{"formula": "ScBaF₅", "sg": "No. 15", "xc": "r2SCAN with spin–orbit coupling", "VB spin splitting [meV]": 0.00, "valence-band spin-splitting coefficient α [eV Å]": 0.00, "spin splitting ΔCB [meV]": 0.00, "CB spin-splitting coefficient α [eV Å]": 0.00}
{"formula": "Ba(NH3)2Se2", "sg": "P-1", "xc": "r2SCAN with spin–orbit coupling", "VB spin splitting [meV]": 0.00, "valence-band spin-splitting coefficient α [eV Å]": 0.00, "spin splitting ΔCB [meV]": 0.00, "CB spin-splitting coefficient α [eV Å]": 0.00}
{"formula": "double perovskite CaBa₂TeO₆", "xc": "r2SCAN with spin–orbit coupling", "VB spin splitting [meV]": 0.00, "valence-band spin-splitting coefficient α [eV Å]": 0.00, "spin splitting ΔCB [meV]": 0.00, "CB spin-splitting coefficient α [eV Å]": 0.00}
{"formula": "CaAg2F8", "sg": "I422", "xc": "r2SCAN with spin–orbit coupling", "VB spin splitting [meV]": 0.00, "spin splitting ΔCB [meV]": 0.00}